Computed values

Crystal; Space group; Case; Method; Remark; Defect formation enthalpy ΔHf [eV]
In6Ag3Ba2; P31m, no. 157; neutral indium vacancy (V_{In}) (4-fold site), 33-atom supercell, elemental reference states; BEEF-vdW; doubtful: it includes the strain energy of another functional's geometry; 0.64
NbTi3Cr2N6; P3m1, no. 156; neutral oxygen at an interstitial site (O_{i}), 48-atom supercell, elemental reference states; PBEsol; -; 2.34
Y2Rh3Si; P63/mmc; neutral Rh-on-Y antisite, 36-atom cell, from the pure elements; PET-OMat-S (machine-learned potential); -; 1.15
In8CuAg3; P422, no. 89; neutral silver self-interstitial (Ag_{i}), 24-atom supercell, elemental reference states; HSE06; doubtful: it includes the strain energy of another functional's geometry; 0.94
Rh3Ta2; Fdd2, no. 43; neutral oxygen at an interstitial site (O_{i}), supercell of 30 atoms, under rhodium-rich conditions; SOGGA; doubtful: it includes the strain energy of another functional's geometry; -1.75
CrPd14Te; P4/mmm; neutral Pd vacancy (site 3 of 5), 32-atom cell, from the pure elements; r²SCAN+rVV10; -; 1.66
SbVO4; I41md; neutral O vacancy (next to 1 Sb and 2 V), 24-atom cell, from the pure elements; r²SCAN+D3(BJ)-ATM; doubtful: it includes the strain energy of another functional's geometry; 4.11
Mo2WTaN4; C2, no. 5; neutral molybdenum vacancy (V_{Mo}) (site 1 of 2), 24-atom supercell, elemental reference states; MACE-MPA-0 (machine-learned potential); -; 0.32
In2MgGeO6; R3, no. 146; neutral antisite magnesium on the indium sublattice (Mg_{In}) (site 1 of 2), 40-atom supercell, elemental reference states; r2SCAN; -; 0.01
Fe4CoAl; P4/mmm; neutral Fe-on-Al antisite, 24-atom cell, from the pure elements; r²SCAN+rVV10; -; 0.18
ZnCdMg2O4; Pm, no. 6; neutral antisite magnesium on the cadmium sublattice (Mg_{Cd}) (site 2 of 2), 32-atom supercell, elemental reference states; WC; doubtful: it includes the strain energy of another functional's geometry; -3.49
SnAu4Sr; F-43m, no. 216; neutral antisite gold on the tin sublattice (Au_{Sn}), 24-atom supercell, elemental reference states; r²SCAN+D3(BJ)-ATM; doubtful; -0.02
tetragonal PdO; -; neutral lithium at an interstitial site (Li_{i}), supercell of 32 atoms, under oxygen-rich conditions; vdW-DF2; doubtful: it includes the strain energy of another functional's geometry; -0.21
RhAgF5; C2/c, no. 15; neutral fluorine vacancy (V_{F}) (site 2 of 3), 28-atom supercell, elemental reference states; r2SCAN; -; 2.79
Ti3Ta2Nb2N7; Cm; neutral N vacancy (next to 3 Nb, 2 Ta and 1 Ti), 42-atom cell, from the pure elements; PBEsol; -; 4.08
Ti2HfN3; P-1, no. 2; neutral antisite hafnium on the titanium sublattice (Hf_{Ti}) (site 2 of 2), 24-atom supercell, elemental reference states; r2SCAN; -; 0.25
Ti3ZrN; Pm-3m, no. 221; neutral zirconium vacancy (V_{Zr}), 35-atom supercell, elemental reference states; HSE06; doubtful: it includes the strain energy of another functional's geometry; 2.43
Ni4HfSi2; P4_2/mnm, no. 136; neutral antisite nickel on the silicon sublattice (Ni_{Si}), 28-atom supercell, elemental reference states; PBEsol; -; 2.08
Cu4Sc3Si4; C2/m, no. 12; neutral copper vacancy (V_{Cu}), 33-atom supercell, elemental reference states; PET-OMat-S (machine-learned potential); -; 1.24
Hf4SnC2As; P-6m2; neutral As vacancy, 32-atom cell, from the pure elements; SevenNet-0 (machine-learned potential); -; 1.80
Al2CaAs2; R-3m, no. 166; neutral antisite arsenic on the aluminum sublattice (As_{Al}), 65-atom supercell, elemental reference states; r2SCAN; -; 2.07
Cu2Ca2AsSb; P-6m2, no. 187; neutral copper vacancy (V_{Cu}) (next to 3 As), 24-atom supercell, elemental reference states; r2SCAN; -; -0.06
SnGe3Si2N8; C2/m, no. 12; neutral antisite silicon on the germanium sublattice (Si_{Ge}) (6-fold site), 28-atom supercell, elemental reference states; BEEF-vdW; doubtful: it includes the strain energy of another functional's geometry; -2.50
Sc2Se; P-3m1, no. 164; neutral selenium vacancy (V_{Se}), supercell of 27 atoms, under selenium-rich conditions; PBEsol; -; 4.02